Q: What does r²SCAN give for V4Bi3YO16 in C222, #21?
A: The electron polaron coupling constant α is 5.83, the Fröhlich α (holes) is 4.16, the binding energy of the hole polaron is 213 meV and the mean longitudinal optical phonon energy is 49 meV.

Q: What does r²SCAN give for AuGeS in Pmn21 (at 300 K) (remark: metallic, and in good metals electrons carry most of the heat; the lattice part leaves out scattering by electrons, so may be too high)?
A: The κL,a is 3.4 W/(m K), the κL along b is 2.4 W/(m K) and the phonon thermal conductivity parallel to c is 3.8 W/(m K).

Q: What does r2SCAN + spin-orbit coupling give for hole-type charge carriers in rubidium hexafluoroscandate in Fm-3m, #225 (remark: The holes are so heavy that they may hop rather than move in bands, which the calculation assumes)?
A: The S (300 K, doping 1e+18 cm⁻³) is 867 μV K⁻¹, the S (300 K, doping 1e+19 cm⁻³) is 669 μV K⁻¹, the S (300 K, doping 1e+20 cm⁻³) is 470 μV K⁻¹ and the S (300 K, doping 1e+21 cm⁻³) is 272 μV K⁻¹.

Task: estimate the r2SCAN + spin-orbit coupling result for electrons in Sr2NBr in R-3m.
Answer: S (900 K, doping 1e+18 cm⁻³) -677 μV K⁻¹, S (900 K, doping 1e+19 cm⁻³) -479 μV K⁻¹, S (900 K, doping 1e+20 cm⁻³) -284 μV K⁻¹ and S (900 K, doping 1e+21 cm⁻³) -116 μV K⁻¹